Simulation summary

[r2SCAN+rVV10] MFM capacitor at V = 0 (film: Pca21 Hf₀.₅Zr₀.₅O₂ (001), both electrodes: ZrN (111) with Zr termination), 8 cation planes thick, ordered alloy, rock-salt ZrN strained to fit the film, abrupt single-domain model, polarization counted from cubic fluorite, at the interface that the polarization points toward (remark: not checked against measurements; the electrode is strained by up to 6.7%; the film reconstructed here): Hf(film)–Zr(electrode) contacts per unit interface area = 15.1 per nm², length of the shortest contact between hafnium in the film and zirconium in the electrode = 3.02 Å, ⟨d⟩ of Hf(film)–Zr(electrode) contacts = 3.56 Å